## InGaTe2 in P4/mmm
PBEsol results
lowest zone-center optical phonon frequency (negative if imaginary): 35.15 cm-1